| compound | case | theory | remark | result |
|---|---|---|---|---|
| the asymmetric 52.2° grain boundary (3 -4 0)/(2 -11 10) (Σ75) in fcc Al | - | PBEsol | not checked against measurements | interfacial energy of the grain boundary 0.55 J/m^2 |
| (20-23) twin plane in WC-type WC | - | PBEsol | not checked against measurements | specific grain boundary energy 3.302 J/m^2 |
| (10-11)[1-210] symmetric tilt grain boundary in AlB2-type TiB2 | - | RPBE | not checked against measurements | specific grain boundary energy 2.777 J/m^2 |
| Σ3 (111)[1-10] symmetric tilt grain boundary in rock-salt TiC | - | PBEsol | not checked against measurements | specific grain boundary energy 0.905 J/m^2 |
| Σ29 (520)[001] symmetric tilt grain boundary in CsCl-type RuAl | - | PBEsol | not checked against measurements; a lower structure may exist | specific grain boundary energy 1.464 J/m^2 |
| asymmetric 107° (3 1 -7)/(-1 -5 7) boundary in a C54-type TiSi2 bicrystal | a-axis shortest, c-axis longest | RPBE | not checked against measurements | interfacial energy of the grain boundary 1.25 J/m^2 |
| [1-10] asymmetric tilt grain boundary Σ11 (77-1)//(-5-57) of fcc rhodium | - | PBEsol | the same calculation in r2SCAN missed its lab check | specific grain boundary energy 1.398 J/m^2 |
| Σ51 (551)[1-10] symmetric tilt grain boundary in CsCl-type IrAl | - | r2SCAN | not checked against measurements | specific grain boundary energy 1.328 J/m^2; grain-boundary free volume per unit area 0.41 angstrom |
| the Σ73 (1 1 12)[1-10] symmetric tilt grain boundary in bcc Ta | - | PBEsol | the same calculation in r2SCAN missed its lab check | specific grain boundary energy 0.999 J/m^2 |
| Σ3 (22-1)/(001)[1-10] asymmetric tilt grain boundary in fcc Ir | - | r2SCAN | this method missed its lab check | interfacial energy of the grain boundary 1.398 J/m^2; interface excess volume per area 0.26 angstrom |
| asymmetric 43.2° grain boundary (5 -8 4)/(-10 -2 1) (Σ35) in fluorite PtAl2 | - | RPBE | not checked against measurements; may depend on the cell's size | interfacial energy of the grain boundary 0.79 J/m^2 |
| the Σ59 (7-13)[11-2] symmetric tilt grain boundary in CsCl-type RhAl | - | RPBE | not checked against measurements | specific grain boundary energy 1.451 J/m^2 |
| Σ17(530)[001] STGB in fcc Cu | - | RPBE | the same calculation in r2SCAN missed its lab check | specific grain boundary energy 0.748 J/m^2 |
| (32-53) twin in hcp Zr | - | PBEsol | the same calculation in r2SCAN missed its lab check; a lower structure may exist; may depend on the cell's size | specific grain boundary energy 0.575 J/m^2 |
| asymmetric 22.6° grain boundary (13 -11 3)/(7 13 -9) (Σ13) in bcc Mo | - | PBEsol | not checked against measurements | interfacial energy of the grain boundary 2.06 J/m^2 |
| rock-salt TiN Σ3 (11-1)/(-1-15)[1-10] asymmetric tilt grain boundary | - | RPBE | not checked against measurements; a lower structure may exist | specific grain boundary energy 2.092 J/m^2 |